{"formula": "Na2PaNpN4", "sg": "P2/m", "xc": "r²SCAN", "sizes of spin moments (with spin-orbit coupling, Np) [μB]": 1.73}
{"formula": "MnCu2Au2", "sg": "C2/m", "xc": "r²SCAN", "sizes of spin moments (with spin-orbit coupling, Mn) [μB]": 4.09, "net spin moment (with spin-orbit coupling) [μB per formula unit]": 4.25}
{"formula": "MnCu5Sn2", "sg": "P4/mmm", "xc": "r²SCAN", "sizes of spin moments (with spin-orbit coupling, Mn) [μB]": 3.81, "net spin moment (with spin-orbit coupling) [μB per formula unit]": 3.70}
{"formula": "TlCeSn2Br8", "sg": "P2/m", "xc": "r²SCAN+U", "sizes of spin moments (with spin-orbit coupling, Ce) [μB]": 1.00, "net spin moment (with spin-orbit coupling) [μB per formula unit]": 0.99}
{"formula": "Ti2AuGa", "sg": "P4/mmm", "xc": "r²SCAN", "sizes of spin moments (with spin-orbit coupling, Ti) [μB]": 0.76, "net spin moment (with spin-orbit coupling) [μB per formula unit]": 1.84}
{"formula": "K3BiPu2Te6", "sg": "C2/m", "xc": "r²SCAN+rVV10", "sizes of spin moments (with spin-orbit coupling, Pu) [μB]": 4.79}
{"formula": "BiTiSe2", "sg": "C2/c", "xc": "r²SCAN", "sizes of spin moments (with spin-orbit coupling, Ti) [μB]": 0.25}
{"formula": "AgVTe4", "sg": "C2/m", "xc": "r²SCAN+rVV10", "sizes of spin moments (with spin-orbit coupling, V) [μB]": 1.96}